Simulation summary

Calculations on CsCuI₂ (P4/nmm) with PET-MAD-S 1.6 (machine-learned potential) (remark: without LO-TO splitting) yield a highest zone-center phonon frequency of 156 cm-1. With SevenNet-l3i5+D3(BJ) (machine-learned potential), we obtain for LaSeCl (Pmmn) (remark: doubtful: it relaxed to a cell whose proportions differ from the given one's by over 8%; without LO-TO splitting) a highest zone-center phonon frequency of 200 cm-1. Calculations on TiPd₄ (I4/m) (fixed CrPd₄ cell) with MACE-MPA-0 (machine-learned potential) (remark: without LO-TO splitting) yield a highest zone-center phonon frequency of 195 cm-1. With DFT-PBEsol, we obtain for In₃BP₄ (R3m) (remark: without LO-TO splitting) a highest zone-center phonon frequency of 712 cm-1. With SevenNet-l3i5 (machine-learned potential), we obtain for AlVO4 (C2/m) (remark: without LO-TO splitting) a highest zone-center phonon frequency of 966 cm-1. Calculations on Sc₃GaN₄ (I4/mmm) (2.5 GPa) with DFT-r2SCAN (remark: without LO-TO splitting) yield a highest zone-center phonon frequency of 582 cm-1. With DFT-PBEsol, we obtain for SrCuPb (P6₃/mmc) (remark: without LO-TO splitting) a highest zone-center phonon frequency of 154 cm-1. Calculations on CoC₂N₂S₂ (C2/m) (1 GPa) with r2SCAN+rVV10 (remark: without LO-TO splitting) yield a highest zone-center phonon frequency of 2178 cm-1.